DFT results

Compound & System & Method & Remark & Net spin moment (charge state +2) [μB] & Length of the F atom's shortest bond, to La (charge state +2) [Å] & Intrinsic atomic orbital (IAO) charge of the F atom (charge state +2) [e] & Largest Hirshfeld spin of one atom, on O (charge state +2) [μB] \\
\hline
oxygen vacancy with incorporated fluorine near the interface between amorphous La$_{2}$O$_{3}$ and the amorphous SiO$_{2}$ beneath it & within non-crystalline La$_{2}$O$_{3}$, 6.1 Å from interface no. 1 & HSE & one site in one model & 1 & 2.505 & -0.55 & 0.48 \\